First-principles data

Q: What does mBEEF give for ZrRuIr2 (P4/mmm)?
A: The density of states within about 0.4 eV of the Fermi level is 0.950 states/eV per atom.

Q: What does r²SCAN+D3(BJ) give for a neutral tungsten monovacancy (6-fold site) in ordered TaWS3.5Te0.5 (P1, No. 1) (24-atom supercell) (remark: doubtful: the cell, or its vacuum, may be too small for this result)?
A: The density of states within about 0.4 eV of the Fermi level is 0.317 states/eV per atom.

Q: What does r²SCAN+SOC give for Ag7Au2Cu (Pm, No. 6)?
A: The density of states within about 0.4 eV of the Fermi level is 0.249 states/eV per atom.

Task: estimate the optB88-vdW result for TiMnFe4 (F-43m, No. 216).
Answer: density of states within about 0.4 eV of the Fermi level 1.054 states/eV per atom, spin polarisation near the Fermi level 7.58 % and largest spin moment on one atom 3.177 μB

Q: What does BEEF-vdW give for Nb4W2RuCu (R-3m, No. 166)?
A: The density of states within about 0.4 eV of the Fermi level is 0.618 states/eV per atom.

Q: What does GAM give for Ca3Pt3Cu (Cmcm, No. 63)?
A: The density of states within about 0.4 eV of the Fermi level is 0.401 states/eV per atom.

Task: estimate the DFT-LDA result for a neutral Si vacancy (next to 3 Hf and 6 Pd) in HfPdSi (P31m) (27-atom cell) (remark: doubtful: the average over energy may be far from the value at the Fermi level itself, and can even change the other way).
Answer: density of states within about 0.4 eV of the Fermi level 0.429 states/eV per atom

Task: estimate the AM05 result for HfPdZn2 (F-43m, No. 216).
Answer: density of states within about 0.4 eV of the Fermi level 0.402 states/eV per atom

Q: What does TPSS give for Zr3Pt2NiAl3 (P-62m)?
A: The density of states within about 0.4 eV of the Fermi level is 0.469 states/eV per atom.

Q: What does r²SCAN give for K2Na2CuPdS4 (Cm, No. 8)?
A: The density of states within about 0.4 eV of the Fermi level is 0.210 states/eV per atom and the energy of mixing from KNaPdS2 and KNaCuS2 in the Cmc21 structure is 1.953 meV/atom.

Q: What does HSE give for Ta substituting for Sc in ScNi2P2 (P-3m1) (1 in 6)?
A: The density of states within about 0.4 eV of the Fermi level is 0.501 states/eV per atom.

Q: What does WC give for 1T-PdSe2 (P-3m1)?
A: The density of states within about 0.4 eV of the Fermi level is 0.403 states/eV per atom.